Calculated properties

Crystal, System, Theory, Magnetization integrated over the atomic spheres of the SO at 14 fs [Bohr magnetons], Magnetization integrated over the atomic spheres of the SO at 34.02 fs [Bohr magnetons], Magnetization integrated over the atomic spheres of the SO at 91.02 fs [Bohr magnetons], Magnetization integrated over the atomic spheres of the SO at 151.01 fs [Bohr magnetons]
"monolayer of MoS2, then modified (added O: 0.7 per nm²)", "recoil ejection of SO from the surface, kick along the outward normal to the group SO as a whole, which has 3 S-Mo bonds to the surface and whose S lies 1.47 Å below the highest atom, 1.40 nm² cell at 0 K, one trajectory after a recoil of 4.398 eV", r²SCAN molecular dynamics, 0.00, 0.00, 1.11, 1.28